crystal; case; functional; remark; result
C_O point defect close to the interface of amorphous Al2O3 on amorphous InGaZnO4; a-InGaZnO4 side of interface 1, d = 2.8 Å; TASK; "one site in one model; shallow levels aren't counted; includes a wider rearrangement of the stack"; "stable charge with the Fermi level at the VBM of amorphous InGaZnO4 6 e; stable charge with the Fermi level at the CBM of amorphous InGaZnO4 4 e"
near-interfacial V_O defect with one N atom added, a-SiO2 on a-InGaZnO4; a-InGaZnO4 side of interface 1, d = 6.4 Å; DFT-r2SCAN; "one site in one model; shallow levels aren't counted; the defect moves or rebonds away from this site; includes a wider rearrangement of the stack; a more oxidized form may be more stable"; stable charge with the Fermi level at the VBM of amorphous InGaZnO4 5 e